[rev-vdW-DF2] AsO₂ [Im3̄m, no. 229]: power reflection coefficient at 589 nm = 37.52 %, real refractive index (589 nm) = 1.014, Im(ñ) at 589 nm = 1.561, real refractive index (193 nm) = 2.203, Im(ñ) at 193 nm = 0.956
[HSE06@PBE] CsH [Fm-3m], on the lattice of RbH: calculated lowest direct bandgap = 2.906 eV